DFT results

Compound & Functional & Remark & Segregation energy referenced to the solute's lowest-energy site in bulk Ir (negative values favor segregation) [eV] \\
\hline
oxygen diffusion along the Σ5 (210)[001] symmetric tilt grain boundary in fcc iridium & r2SCAN meta-GGA & this method missed its lab check & -1.36 \\